amorphous Hf53Al27Si20 oxide / r²SCAN+rVV10 (remark: a learned potential made the glass; this method failed its lab check; its conductivities tend to be low) / Allen-Feldman thermal conductivity (100 K) 0.339 W/(m K) / Allen-Feldman thermal conductivity (150 K) 0.483 W/(m K) / Allen-Feldman thermal conductivity (200 K) 0.595 W/(m K) / Allen-Feldman thermal conductivity (250 K) 0.679 W/(m K) / Allen-Feldman thermal conductivity (400 K) 0.824 W/(m K) / Allen-Feldman thermal conductivity (500 K) 0.872 W/(m K)